Calculated properties

Crystal	Symmetry	Case	Method	Remark	Result
MgFeO₂	I4₁/amd, tetragonal	-	r2SCAN meta-GGA	-	formation energy -2.08 eV per atom
Ba₃CrO₅	I4/mcm, tetragonal	face: (0 0 1)	a learned potential, on slabs that it relaxed and DFT didn't	-	weighted surface energy ⟨γ⟩ from the Wulff construction (slabs optimised with an ML potential, not with DFT) 0.86 J m-2; area fraction of the dominant facet family in the Wulff shape (MLIP-relaxed slabs, no DFT relaxation) 54 %; flatness of the Wulff polyhedron based on surface slabs relaxed only with a machine-learned force field 1; elongation of the Wulff construction from slabs optimized with a machine learning interatomic potential but not with DFT 1.15; Wulff particle sphericity Ψ (surface slabs relaxed by a machine-learning force field, not DFT) 0.93; area fraction of {001} facets in the Wulff shape (MLIP-relaxed slabs, no DFT relaxation) 0.00 %
W4Mo	I4/m	-	r2SCAN meta-GGA	-	magnetic moment per atom 0.00 μB per atom
Ba₇Sr₆Hg(O₂)₁₄	P1̄, triclinic	-	DD-r²SCANH with spin-orbit coupling	-	computed bandgap energy 4.73 eV
TlV₈Se₁₄S₂	Pm, monoclinic	-	r2SCAN meta-GGA	-	mass density 4.57 g/cm^3; E_hull (compound itself excluded from the hull) 31 meV atom⁻¹; atomization energy per atom 4.08 eV per atom; density of states at the Fermi energy 0.23 per eV per atom
Y₂O₂Se (yttrium oxyselenide)	P3̄m1, trigonal	-	r²SCAN+rVV10	-	modulus of elasticity in shear 69 GPa; Young modulus 174 GPa
Ba₂CrS₄	P2₁/m, monoclinic	-	HSE06 hybrid DFT	-	computed bandgap energy 1.85 eV
Li₂Hg₃Cd₆GeTe₄Se₈	P4̄, tetragonal	-	r²SCAN+rVV10	-	formation energy -0.57 eV per atom
AgMoO₃	F4̄3m, cubic	-	r2SCAN meta-GGA	-	magnetic moment per atom 0.10 μB per atom
1T-NbS2	P-3m1	(0001) surface	r²SCAN+D4	-	WF 5.47 eV
Ca₆Ag₂SnTe₃	C2/m, monoclinic	neutral missing Ag atom (V_Ag)	r²SCAN+rVV10	unsure	M_tot(with vacancy) − M_tot(pristine) 0.00 μ_B
HgCd4S5	R3m	interstitial H	a hydrogen-like model (on r²SCAN's band mass)	a hydrogen-like estimate	donor CTL below the CB minimum 0.01 eV; distance of the deepest charge transition level from the closer band edge 0.01 eV